Q: What does r²SCAN with HSE06 band edges give for a bromine atom occupying a sulfur lattice site in indium sulfide (InS) in Pnnm (growth conditions most conducive to defect formation)?
A: The formation energy for E_F in the middle of the band gap is 0.21 eV.

Q: What does r²SCAN give for As on Si's site next to a vacancy of Si in diamond cubic Si in Fd-3m (remark: the host may rearrange around v_Si(-2))?
A: The E_b for As_{Si}^{+1} + V_{Si}^{-2} ⇌ (As_{Si}–V_{Si})^{-1} (isolated defects minus complex) is 1.59 eV.

Task: estimate the r²SCAN with HSE06 band edges result for a silver monovacancy in AgCu2PSe4 in I-42m (growth conditions most conducive to defect formation).
Answer: E_form at the VBM (q = 0) 0.33 eV and E_form at the VBM (q = -1) 0.37 eV

Q: What does r²SCAN+rVV10 give for Pd(AsF6)2 in P-1?
A: The ΔH_f is -2.14 eV per atom.

Task: estimate the r²SCAN result for the beryllium–hydrogen complex (Be_{Ga}–H_{i}) in wurtzite GaN.
Answer: E_b for Be_{Ga}^{-1} + H_{i}^{+1} ⇌ (Be_{Ga}–H_{i})^{0} (isolated defects minus complex) 1.75 eV

Task: estimate the r²SCAN+U result for a neutral Bi vacancy in BiWO2 in R-3m (Bi-rich).
Answer: formation energy E_f -0.15 eV

Q: What does r²SCAN give for the CaAg2GeS4(100) surface in I-42m (top layer 2 S, then CaAg2Ge)?
A: The mean tensile surface stress (τ_11 + τ_22)/2 is 1.4 N/m.

Task: estimate the r²SCAN result for the CaCu5-type YCu5(10-10) surface (top layer Cu, then 2 Cu).
Answer: workfunction 4.31 eV